Calculated properties

compound, symmetry, system, method, average volume per atom [Å^3/atom]
ordered In0.5Ga0.5As0.5Sb0.5, R3m, -1% axial strain in the [0001] direction, PET-OMat-S (machine-learned potential), 30.0
NiPd2Co, P3m1, -, DFT-LDA, 12.3